Simulation summary

compound, space group, method, maximum atomic magnetic moment μ_max [μ_B], magnetisation μ_0M [T], energy gain of the FM state over the most stable alternative spin configuration [meV per magnetic atom]
Rb13Fe17O32, C2, r²SCAN+U, 3.88, 0.06, -334